Computed values

Formula; Symmetry; System; Method; Surface energy per unit area [J/m^2]
(001) α-Ta5Si3 surface; -; -; r2SCAN; 2.4
Ta4SiTe4; Pbam; (110) surface; r2SCAN+rVV10; 0.2
(102) defect chalcopyrite ZnGa2Se4 surface; -; -; r2SCAN+rVV10; 0.7
(-111) triclinic Ga27As25N2 surface; #1; -; r2SCAN; 0.7